a-InGaZnO4 cooled at a rate of 3 × 10¹² K/s, nearest metal to an H on metal at interstitial H (charge -1) by r2SCAN ΔSCF (remark: not checked against measurements; a learned potential made the glass; some sites include a lasting rearrangement of the glass; most sites probably have a lower form) → 1σ scatter in ΔEB(Ga 2p) over 6 sites where the atom is Ga 0.13 eV
cleavage of iodine from surface-bound SiBrI3, with SiBrI2 and I both staying adsorbed, on Mo3Si(110) terminated by silicon by harmonic transition-state theory on rev-vdW-DF2 (remark: this method missed its lab check on barriers; the barrier may be too low, as DFT didn't follow the whole path; it probably has a faster way to split) → log10 kf(200 °C) in s⁻¹ 10.7, log10 kf(300 °C) in s⁻¹ 11.0, log10 kf(400 °C) in s⁻¹ 11.2, log10 of the backward rate constant in site⁻¹ s⁻¹ at 300 °C and unit coverages 5.7, log10 of the reaction probability per incident gas molecule at 300 °C 0.0
nonpolar orthorhombic Pbcn polymorph of HfO2 at an Co cation fraction of 9.38% and a compensating O-vacancy site fraction of 4.69%, stress-free, one quasi-random Hf29Co3O61 cell by r²SCAN (remark: not checked against measurements) → computed band-gap energy (counting any defect levels) 1.87 eV
zircon-type hafnium silicate, antimony-for-hafnium substitution (Sb(Hf)), in its lowest form at each charge by DD-r2SCAN (remark: not checked against measurements) → relaxation volume ΔV_rel of the +1 charge state, Fermi energy at the valence band edge -5.2 Å^3, charge-state +1 relaxation volume, Fermi level pinned to the conduction band edge -1.3 Å^3, slope of defect formation energy vs. (001) biaxial tensile strain, charge state +1, Fermi level at VBM 147 meV/%, strain coefficient of the formation energy for uniaxial stress along [100], tension positive, charge state q = +1, EF = VBM 70 meV/%
gaseous CH3CHNHCH(CH3)2 by ωB97M-V//ωB97X-D3(BJ) (remark: not checked against measurements; the ion is at best metastable) → electron affinity (adiabatic) -0.39 eV
Cu adatom defect in free-standing monolayer MoSe2 (2H phase) by HSE06 (remark: not checked against measurements) → binding energy of the free neutral atom to the sheet (positive if bound) 0.86 eV
wet-etch reaction in which aqueous OH⁻ breaks the Si-Si bond of silicon modeled as a Si(OH)3-SiH3 cluster, 3 further explicit waters, etchant at 1 mol/L, associative path by ωB97M-V/C-PCM//B3LYP-D4 (remark: this method missed its lab check) → G(reactant complex) − G(separated reactants) at 25 °C -20.3 kJ/mol, G_rel of the Si–O bond-forming, H-transfer transition state TS1 (25 °C, zero at separated reactants) 26.9 kJ/mol, Gibbs free energy at 25 °C of adduct intermediate Int1 referenced to the infinitely separated reactants 7.3 kJ/mol, G(TS2) − G(separated reactants) for the Si–Si bond-breaking step at 25 °C 10.8 kJ/mol, ΔG of the second intermediate vs. separated reactants (bond broken, new group bound to the center, 25 °C) -31.8 kJ/mol, ΔG(TS3, H transfer) vs. separated reactants at 25 °C -25.7 kJ/mol
[Ru(C6H5O)(H2O)5]²⁺ in aqueous solution, octahedral, doublet, ligand bound by 1 phenolic O; ligand, in any protonation state: phenolate by B3LYP-D4/C-PCM with 12 explicit outer waters → mean bond length from Ru to the ligand's phenolic O 1.984 Å, mean Ru–O(aqua) distance 2.073 Å, number of hydrogen bonds accepted from the solute by outer-shell water molecules 9, number of hydrogen bonds donated to the solute by outer-shell water molecules 2
gaseous AlH(CH3)F, 10 Pa in 100 Pa of N2 by unimolecular rate theory on PBE0-D3(BJ) (remark: the same calculation in ωB97M-V missed its lab check on main-group rates) → log10 of the upper-bound overall first-order rate of one-step unimolecular decomposition in s⁻¹ at 100 °C -29.5, log10 of the upper-bound overall first-order rate of one-step unimolecular decomposition in s⁻¹ at 200 °C -19.8, log10 of the upper-bound overall first-order rate of one-step unimolecular decomposition in s⁻¹ at 300 °C -13.5, log10 of the upper-bound overall first-order rate of one-step unimolecular decomposition in s⁻¹ at 400 °C -9.2, lower bound on the temperature at which the total one-step unimolecular decomposition rate reaches 0.01 s⁻¹ 700 °C
zinc-blende gallium arsenide (space group F-43m, No. 216), hydrogen-hydrogen pair (H(i)–H(i)), charge 0, atom: Ga with 4 As at 2.44 to 2.49 Å, 2.3 Å from the defect by r²SCAN → ground-state q_Bader(Ga) 0.68 e, shift in the QTAIM atomic charge of Ga from its value in the defect-free crystal 0.01 e
gaseous SiH⁻, anion of: silylidyne radical by ωB97M-V//ωB97X-D3(BJ) → spin multiplicity of the ground state 3
InH(NH2) + NH2⁺ product channel in the gas-phase dissociation of InH(NH2)2⁺ by ωB97M-V//ωB97X-D3(BJ) (remark: not checked against measurements) → dissociation energy at 0 K 5.87 eV
Os2Al3 (space group I4/mmm, No. 139), Al_Os–V_Os defect complex by PBEsol (remark: the same calculation in r2SCAN missed its lab check on diffusion in compounds; a lower path may exist; uses lower magnetic states in which it wasn't relaxed) → migration energy along the c axis 2.83 eV, activation enthalpy for diffusion parallel to c, ΔHf + ΔHm, at stoichiometry and 300 °C 5.73 eV
vacuum-separated Hf0.5Zr0.5O2 (001) slab containing 6 cation planes and constructed from the non-centrosymmetric orthorhombic structure (space group Pca2_1), polar axis c, Hf and Zr in alternate planes, with 2 × (O added as a peroxide) on each face per 26 Å² cell, faces named by its polarization as cut by one-shot HSE06 on r2SCAN+rVV10 orbitals and geometries (remark: not checked against measurements; the film left that phase as it relaxed, and what it became depends on the search) → surface excess energy per unit area relative to the parent crystal and gaseous O2 at 0 K, averaged over both sides 2.033 J/m^2, ΔE vs. bulk m-phase (P21/c) and free O2 at 0 K 625.9 meV per cation
gas-phase reaction SiH3(GeH3) → SiH3 + GeH3 by ωB97M(2)//PBE0-D3(BJ) → enthalpy of bond dissociation at 298 K 308.2 kJ/mol
(di-sec-butylamino)silane adsorbed on bare Cu(111), coverage 1.14 per nm², intact by rev-vdW-DF2 (remark: the same calculation in r2SCAN+rVV10 missed its lab check) → adsorption energy (negative if bound) -0.98 eV
initially bare Si(111), with adatoms and rest atoms (2×2), after adsorbing 7.8 H per nm², removal of one surface atom as SiH4(g), 1.53 nm² cell by HSE06//r2SCAN+rVV10 (remark: not checked against measurements; a rebuilt layer, which a real surface needn't reach; an upper bound) → removal energy at the easiest site found, with any ligands taken from the surface 3.76 eV
hafnium monosilicide (space group Pnma, No. 62), Si_Hf–V_Hf defect complex by PBEsol (remark: not checked against measurements) → complex binding energy (positive if bound) for Hf vacancy and Si on Hf's site 0.04 eV
amorphous phase of In-Ga-Zn-O with 4:1:1 cation stoichiometry, O atom (bonded to 2 In and 2 Ga; 3.35 Å from the defect) at an O vacancy (charge +2; the missing O was bonded to 2 In and 2 Ga; nearest metals Ga at 2.2 Å, In at 2.3 Å, In at 2.5 Å, Ga at 2.8 Å and Zn at 3.3 Å) by LAK on r2SCAN geometries (remark: such values missed their lab check; a learned potential made the glass; includes a lasting rearrangement of the glass) → NQCC C_Q for ¹⁷O 3.69 MHz
In3Te4 (space group R-3m), r2SCAN structure by r²SCAN (remark: without dispersion, so weakly bound layers or chains may lie too far apart) → ρλ along the a axis at constant λ 30.6 ×10⁻¹⁶ Ω m², resistivity–mean free path product for transport along c, constant-λ approximation 191 ×10⁻¹⁶ Ω m², product of bulk resistivity and electron mean free path ρ0λ (constant λ, conductivity averaged over directions) 42.4 ×10⁻¹⁶ Ω m²
the gas-phase reaction Ti(tBu)(NMe2)3 → TiH(NMe2)3 + Me2C=CH2 by PBE0-D3(BJ) (remark: not checked against measurements) → ΔrH(298 K) 101.5 kJ/mol, ΔS_rxn at 298 K and 1 bar 181 J/(mol K)
atomic B adsorbed on Rh(211) by optB88-vdW//rev-vdW-DF2 (remark: the same calculation in rev-vdW-DF2 missed its lab check) → E_form using BH3 gas and H2 gas as references -1.91 eV
amorphous HfO2 with 6.7 OH per nm², reaction O-H* + Ru(EtCp)2 → O-Ru(EtCp)* + EtCpH (Ru(EtCp)2 = bis(ethylcyclopentadienyl)ruthenium) at a full inhibitor layer of butylphosphonic acid (bound by BuPO3H2 + OH* → PC4H10O3* + H2O; 3.3 per nm²), 1.19 nm² cell by r2SCAN+rVV10 (remark: one patch of a glass that a learned potential made) → transition-state Bader charge of the reacting O atom -1.21 e, transition-state Bader charge of the reacting H atom 0.09 e, transition-state Bader charge of the reacting Ru atom 0.85 e, transition-state Bader charge of the reacting C atom 0.05 e
Hf0.5Zr0.5O2/SiO2 bilayer on (001) silicon, O atom (bonded to 2 Si at 1.62 to 1.64 Å with an angle of 142°; 2.6 Å into the amorphous SiO2 from the Si/SiO2 interface at the channel's lower face) in a stack by r2SCAN ΔSCF on HSE06 geometries (remark: atoms' shifts narrowly missed their lab check; one small model of the interface) → O 1s core-level shift relative to the mean binding energy inside the amorphous SiO2 on the channel's top face -0.30 eV
an O vacancy with added H and F near the interface of amorphous SiO2 on amorphous InGaZnO4 (model 2), 0.4 Å into the amorphous SiO2 from interface 1 by r²SCAN (remark: one site in one model; shallow levels aren't counted; includes a wider rearrangement of the stack; its depth differs with its charge) → only stable charge state within the gap of amorphous InGaZnO4 2 e
MoF/MoSi2(110) (tetragonal phase, Mo/Si-terminated) by rev-vdW-DF2 → total net Bader charge summed over the adsorbate atoms -0.06 e, work-function difference between the surface with and without the adsorbate, one adsorbate per 1.25 nm² 0.58 eV, highest harmonic vibrational frequency of the adsorbate 608 cm^-1
gas-phase reaction Al(CH3CH(CH3)O)(CH3)2 + Si(OH)(OSiH3)3 → Al(CH3)2(OH) + Si(OSiH3)3(OCH(CH3)2), second reactant: a molecular model of a lone silanol; surface modeled: silica by collision-limit rate theory on PW6B95-D3(BJ)//ωB97X-D3(BJ) (remark: not checked against measurements; no saddle was found, and the real rate may be far lower) → upper bound on log10(k∞/cm³ molecule⁻¹ s⁻¹) at 100 °C -9.9, upper bound on log10(k∞/cm³ molecule⁻¹ s⁻¹) at 200 °C -10.0, upper bound on log10(k∞/cm³ molecule⁻¹ s⁻¹) at 300 °C -10.0, upper bound on log10(k∞/cm³ molecule⁻¹ s⁻¹) at 400 °C -10.1
dissociative ionization of gaseous SiH2Br into SiH2 + Br⁺ + 2 e⁻ by electron impact by r2SCAN-D4//ωB97X-D3(BJ) (remark: not checked against measurements) → thermodynamic energy threshold E_thr at 0 K 15.21 eV
gas-phase dissociative ionization e⁻ + HfCl2(OtBu) → HfCl2 + OtBu⁺ (rearranged) + 2 e⁻ by B2GP-PLYP-D3(BJ)//ωB97X-D3(BJ) (remark: not checked against measurements; spin-contaminated) → thermodynamic energy threshold E_thr at 0 K 11.37 eV
amorphous In-Zn oxide (In:Zn = 1:1), In atom (neighbours O at 2.09, 2.12, 2.19, 2.19 and 2.20 Å; nearest metal Zn at 3.04 Å; 2.13 Å from the defect) at an O vacancy (charge +1; the missing O was bonded to 2 In and 2 Zn; nearest metals Zn at 1.9 Å, In at 2.0 Å, In at 2.1 Å, Zn at 2.3 Å and Zn at 3.1 Å) by r²SCAN (remark: not checked against measurements; a learned potential made the glass; it may ionize in a larger cell; this method's Ga and In couplings were 30 to 70% too small in two measured radicals; the isotropic part lacks core polarization; this form is never the stable one in HSE06) → ¹¹⁵In Fermi contact hyperfine coupling 392 MHz, A_min(¹¹⁵In) (hyperfine principal value of smallest magnitude) 367 MHz, A_mid(¹¹⁵In) (hyperfine principal value of intermediate magnitude) 370 MHz, ¹¹⁵In A-tensor principal value (largest by absolute value) 439 MHz
wurtzite aluminum nitride (space group P63mc, No. 186), cobalt-for-aluminum substitution (Co(Al)), charge -1, 3 unpaired electrons, no free-carrier scattering, 1e20 defects/cm³ by HSE06 (partly with r2SCAN force constants) + T-matrix and Boltzmann transport (remark: the same calculation in r2SCAN missed its lab check on dopants that give free carriers; the defect's scattering is probably a little low; leaves out scattering by the defect's spin or reorientation) → average phonon-defect scattering rate at 2 THz 0.39 ns⁻¹, average phonon-defect scattering rate at 3 THz 3.3 ns⁻¹, average phonon-defect scattering rate at 4 THz 30 ns⁻¹, average phonon-defect scattering rate at 6 THz 160 ns⁻¹, average phonon-defect scattering rate at 8 THz 79 ns⁻¹, average phonon-defect scattering rate at 12 THz 89 ns⁻¹
Nb–N bond breaking by HF2⁻(aq) in the NbO(OH)2-NHNbO(OH)2 cluster model of an oxidized Nb nitride surface, 3 further explicit waters, etchant at 1 mol/L, a path on which the metal first binds the new group by ωB97M-V/SMD//B3LYP-D4 (remark: this method missed its lab check; includes the metal's uptake of water; the metal may hold too few waters; forms with a further bridge, which can be much lower, were left out) → G(reactant complex) − G(separated reactants) at 25 °C -49.2 kJ/mol, G(TS1) − G(separated reactants) for Nb–F formation at 25 °C -13.8 kJ/mol, Gibbs free energy of the first intermediate (bond intact, new non-water ligand on the metal) relative to the separated reactants at 25 °C -101.0 kJ/mol, Gibbs energy at 25 °C of the second transition state, where the niobium–fluorine bond forms, referenced to infinitely separated reactants -92.0 kJ/mol, Gibbs energy of the 2nd intermediate with respect to the infinitely separated reactants at 25 °C (bond retained, new group other than water coordinated to the metal) -110.1 kJ/mol, ΔG of the product complex vs. separated reactants (25 °C) -127.4 kJ/mol